Calculated properties

* gaseous ZnCl2(NHMe2), name: dichloro(dimethylamine)zinc: binary-encounter-Bethe (BEB) theory on G0W0 levels//ωB97X-D3(BJ) (remark: not checked against measurements) electron energy at the peak of the ionisation cross section 78 eV
* gaseous SbCl2(OSiMe3), name: dichloro(trimethylsiloxo)antimony: binary-encounter-Bethe (BEB) theory on G0W0 levels//ωB97X-D3(BJ) (remark: not checked against measurements) electron energy at the peak of the ionisation cross section 69 eV
* gaseous InMe3(thf), name: trimethyl(tetrahydrofuran)indium: binary-encounter-Bethe (BEB) theory on G0W0 levels//ωB97X-D3(BJ) (remark: not checked against measurements) electron energy at the peak of the ionisation cross section 74 eV
* gaseous GeF(hmds), name: (bis(trimethylsilyl)amido)fluorogermanium: binary-encounter-Bethe (BEB) theory on Hartree-Fock orbitals with an ωB97M-V threshold (remark: not checked against measurements) electron energy at the peak of the ionisation cross section 74 eV
* gaseous AsCl2, name: arsenic dichloride: binary-encounter-Bethe (BEB) theory on G0W0 levels//ωB97X-D3(BJ) (remark: not checked against measurements) electron energy at the peak of the ionisation cross section 64 eV
* gaseous S(OtBu)2, name: bis(tert-butoxo)sulfur: binary-encounter-Bethe (BEB) theory on Hartree-Fock orbitals with an ωB97M-V threshold (remark: not checked against measurements) electron energy at the peak of the ionisation cross section 79 eV
* gaseous AlCl2(OEt), name: dichloro(ethoxo)aluminium: binary-encounter-Bethe (BEB) theory on G0W0 levels//ωB97X-D3(BJ) (remark: not checked against measurements) electron energy at the peak of the ionisation cross section 73 eV
* gaseous S(NH2)2, name: diamidosulfur: binary-encounter-Bethe (BEB) theory on G0W0 levels//ωB97X-D3(BJ) (remark: not checked against measurements) electron energy at the peak of the ionisation cross section 71 eV